Calculated properties

## TlGa3Al4 in R-3m
GGA-PBE results
remark: doubtful: it includes the strain energy of another functional's geometry
energy of formation: 0.15 eV per atom